First-principles data

When La2YbH8 (lanthanum ytterbium hydride) (Immm) is calculated with HSE06, the theoretical minimum direct band gap is 1.13 eV.

When Li8TcO6 (lithium technetium oxide) (R-3) is calculated with r²SCAN, the cell volume per atom is 8.4 A^3/atom.

We ran r²SCAN on WSI (F-43m) and found that its formation energy per atom is -0.51 eV atom⁻¹.

When intermetallic Rh14IrCu (Amm2) is calculated with r²SCAN, the partial DOS of Rh 4d states at EF per eV and Rh atom is 1.40, the partial DOS of Ir 5d states at EF per eV and Ir atom is 1.34 and the partial DOS of Cu 3d states at EF per eV and Cu atom is 0.69.

When Sr2ZnCoO2Se2 (P3m1) is calculated with r²SCAN, the m* of holes parallel to the (001) plane is 4.1 m_e.

We ran r²SCAN+U on ZnWF6 (zinc tungsten fluoride) (R-3) (remark: elastically unstable) and found that its elastic stiffness C11 is 11.8 GPa, its elastic stiffness C12 is 27.8 GPa, its elastic stiffness C13 is 27.8 GPa, its elastic stiffness C33 is 88.9 GPa, its elastic stiffness C44 is 31.6 GPa and its elastic stiffness C14 is -11.0 GPa.

When RbNa2VS4 (I-42m) is calculated with r²SCAN+rVV10, the Na NQCC (absolute value) is 3.68 MHz, the highest ν_NQR(Na) is 1.84 MHz, the principal component of the electric field gradient at the vanadium site is -0.042 ×10²¹ V/m², the ηQ(V) is 0.00, the V NQCC (absolute value) is 0.053 MHz and the highest ν_NQR(V) is 0.011 MHz.

When ordered Rb0.5K0.5PbSb (P3m1) is calculated with r²SCAN+rVV10, the formation energy per atom is -0.41 eV atom⁻¹.

We ran r²SCAN on Sr2BiGaO5 (strontium bismuth gallium oxide) (Cmc21) and found that its pressure coefficient of the band gap dE_g/dP is 3.1 meV/GPa, its theoretical volume deformation potential of the band gap aV is -0.24 eV, its theoretical change in the smallest direct energy gap per unit volumetric strain is 0.17 eV and its inverse volume compressibility is 76.9 GPa.

When Ca3Cd(CO3)4 (R32) is calculated with r²SCAN, the density-of-states mass of conduction electrons is 0.89 m_e, the effective conduction band density of states (300 K) is 2.1e+19 cm⁻³, the energy difference between the first and second conduction bands is 1.96 eV, the hole effective mass mp* is 14 m_e, the density-of-states mass md* for holes is 14 m_e and the hole effective density of states (Nv) at room temperature is 1.4e+21 cm⁻³.

When Sr2PtInO6 (strontium platinum indium oxide) (P21/c) is calculated with HSE06, the theoretical energy gap is 0.56 eV.

When Tl2CdNp3O12 (C2/m) is calculated with HSE06, the theoretical energy gap is 2.85 eV.

When AgPdSbSe3 (P212121) is calculated with r²SCAN+rVV10, the density-of-states mass of conduction electrons is 0.74 m_e, the effective conduction band density of states (300 K) is 1.6e+19 cm⁻³, the energy difference between the first and second conduction bands is 0.37 eV, the hole effective mass mp* is 0.98 m_e, the density-of-states mass md* for holes is 2.4 m_e and the hole effective density of states (Nv) at room temperature is 9.6e+19 cm⁻³.

When the 99Ru Mössbauer spectrum of intermetallic Ta2NbRuPt2 (Pmma) is calculated with r²SCAN, the isomer shift at Ru nuclei with respect to a metallic Ru absorber is 0.08 mm/s, the e²qQ for Ru is -0.45 mm/s, the principal component of the electric field gradient at the ruthenium site is -5.80 ×10²¹ V/m² and the ηQ(Ru) is 0.14.

When Y2Sn3 (P4/m) is calculated with r²SCAN, the maximum ρλ over the transport axes is 35.9 ×10⁻¹⁶ Ω m².

When Ca3TaNb3N8 (calcium tantalum niobium nitride) (R-3m) is calculated with r²SCAN, the theoretical Eg (with SOC) is 0.00 eV.

When Li2MnNpCl8 (lithium manganese neptunium chloride) (P2/m) is calculated with r²SCAN+U+rVV10, the cell volume per atom is 23.3 A^3/atom.

When intermetallic Rh6PtCu (C2/m) is calculated with r²SCAN, the imaginary part of the interband dielectric function at 3 eV is 15 and the imaginary part of the interband dielectric function at 5 eV is 4.1.

When Sc8Ru2Ag (Imm2) is calculated with r²SCAN, the Re(ε) at 633 nm is 3.7 and the imaginary part of the relative permittivity at 633 nm is 19.

We ran r²SCAN on Sr2Au3Sn4Ge (P-4m2) and found that its N(EF) with SOC is 0.30 per eV per atom.

We ran r²SCAN on intermetallic WPt9Cu2 (P4/mmm) and found that its partial DOS of W 5d states at EF per eV and W atom is 1.06, its partial DOS of Pt 5d states at EF per eV and Pt atom is 0.90 and its partial DOS of Cu 3d states at EF per eV and Cu atom is 0.40.

When intermetallic MgRhPtAl (F-43m) is calculated with r²SCAN, the mean Bader atomic volume of magnesium is 4.7 Å^3, the mean Bader atomic volume of rhodium is 21.1 Å^3, the mean Bader atomic volume of platinum is 25.3 Å^3 and the mean Bader atomic volume of aluminum is 5.6 Å^3.

When Sc3Mg2Zn2 (C2/m) is calculated with r²SCAN, the elastic stiffness C46 is 0.9 GPa.

When Ca2CeZrN4 (calcium cerium zirconium nitride) (P2/m) is calculated with r²SCAN, the density-of-states mass of conduction electrons is 0.78 m_e, the effective conduction band density of states (300 K) is 1.7e+19 cm⁻³, the energy difference between the first and second conduction bands is 0.00 eV, the hole effective mass mp* is 0.69 m_e, the density-of-states mass md* for holes is 0.75 m_e and the hole effective density of states (Nv) at room temperature is 1.6e+19 cm⁻³.

When C18H14N2O3 (P-1) is calculated with r²SCAN+rVV10 shifted to the HSE06 gap, the optical absorption edge at 1 μm⁻¹ (direct transitions only) is 3.48 eV, the theoretical onset–gap separation (E_onset − E_gap) is 0.01 eV, the optical absorption edge at 10 μm⁻¹ (direct transitions only) is 3.50 eV, the α_direct at λ = 589 nm is 0.00 per μm and the limiting efficiency of a 0.5-micrometre-thick solar cell based on the direct absorption spectrum is 1.4 %.

When Sc2Co2Si (scandium cobalt silicide) (Immm) is calculated with r²SCAN, the Co–Co nearest-neighbor distance is 2.25 Å, the NN Co–Si separation is 2.37 Å and the NN Sc–Co separation is 2.72 Å.

We ran r²SCAN+rVV10 on C8H12I2Se (C2/c) and found that its principal component of the electric field gradient at the selenium site is -55.0 ×10²¹ V/m², its ηQ(Se) is 0.36, its principal component of the electric field gradient at the iodine site is 93.3 ×10²¹ V/m², its ηQ(I) is 0.03, its I NQCC (absolute value) is 1551 MHz and its highest ν_NQR(I) is 465 MHz.

We ran r²SCAN on intermetallic Sc6Pt13In4 (Im-3m) and found that its principal component of the electric field gradient at the scandium site is -3.18 ×10²¹ V/m², its ηQ(Sc) is 0.00, its Sc NQCC (absolute value) is 16.9 MHz, its highest ν_NQR(Sc) is 3.62 MHz, its principal component of the electric field gradient at the indium site is 20.1 ×10²¹ V/m² and its ηQ(In) is 0.00.

We ran r²SCAN on Cs3CaF7 (cesium calcium fluoride) (Cm) and found that its hole effective mass at 10 degrees from the direction perpendicular to the bc plane is 23 m_e and its b-axis hole effective mass is 29 m_e.

When FrTl3Br8 (francium thallium bromide) (P-3m1) is calculated with r²SCAN+rVV10, the Tl 6s PDOS per atom integrated over occupied states is 1.4, the mean energy of the filled thallium 6s states measured from the valence band edge is -4.49 eV, the Tl 6p PDOS per atom integrated over occupied states is 1.2, the Br 4p PDOS per atom integrated over occupied states is 5.4 and the mean energy of the filled bromine 4p states measured from the valence band edge is -0.93 eV.

We ran r²SCAN+rVV10 on Ag3ZrBr8 (R-3m) and found that its mean Bader atomic volume of silver is 19.3 Å^3, its mean Bader atomic volume of zirconium is 12.8 Å^3 and its mean Bader atomic volume of bromine is 33.5 Å^3.

We ran r²SCAN on BaCaCuF6 (Imma) and found that its formation energy per atom is -3.38 eV atom⁻¹.